[r2SCAN meta-GGA] Sc2Ti2N3 in R-3m: density = 4.57 g/cm³, energy above competing phases = 46 meV/atom, cohesive energy = 6.37 eV/atom, states at Fermi level = 0.38 per eV per atom
[r2SCAN meta-GGA] Zn2MgS3 in Cmc2_1, No. 36: density = 3.37 g/cm³, energy above competing phases = 17 meV/atom, cohesive energy = 3.45 eV/atom
[r2SCAN meta-GGA] MgZnGa2 in P4/mmm: density = 5.64 g/cm³, energy above competing phases = 80 meV/atom, cohesive energy = 2.26 eV/atom, states at Fermi level = 0.31 per eV per atom
[r2SCAN meta-GGA] GaPd2Sb in P2_1/m, No. 11, no spin: density = 9.34 g/cm³, cohesive energy = 3.89 eV/atom, states at Fermi level = 0.264 per eV per atom